Computed values

With revPBE, we obtain for a (010)-oriented surface of Nb$_{2}$WVO$_{8}$ (niobium tungsten vanadium oxide) (No. 35) (6.8 Å thick) (remark: not the ground state; doubtful: it includes the strain energy of another functional's geometry) a surface energy of 0.70 J/m2. Calculations on a (010)-oriented surface of Fe$_{2}$SiP (No. 26) (17.7 Å thick) with PET-MAD-S 1.6 (machine-learned potential) yield a surface energy of 3.62 J/m2. Calculations on a (0001)-oriented surface of Fe-Ni compound Fe$_{3}$Ni$_{2}$ (No. 166) (12.1 Å thick) with r2SCAN (remark: doubtful: it includes the strain energy of another functional's geometry) yield a surface energy of 2.35 J/m2. With MEAM (force field), we obtain for a (110)-oriented surface of face-centered cubic Ti (14.3 Å thick) a surface energy of 2.27 J/m2. Experimentally, Ti (phase not stated) has a mean surface energy of 1.7 J/m² (high temperature, printed temperature unit doubtful). With PET-OMat-S (machine-learned potential), we obtain for a (001)-oriented surface of Zr$_{2}$AlN$_{3}$ (zirconium aluminum nitride) (No. 139) (6.7 Å thick) a surface energy of 1.26 J/m2. Calculations on the (110) surface of Ta2NbRu3 (P4/mmm) (6.5 Å film) with SevenNet-l3i5 (machine-learned potential) yield a surface energy of 1.83 J/m2. With MACE-MPA-0 (machine-learned potential), we obtain for a (110)-oriented surface of L10 NiFe (No. 123) (7.1 Å thick) a surface energy of 2.57 J/m2. Calculations on a (10$\bar{1}$0)-oriented surface of LaScO$_{3}$ (lanthanum scandium oxide) (No. 194) (12.9 Å thick) with MACE-MPA-0 (machine-learned potential) yield a surface energy of 0.67 J/m2.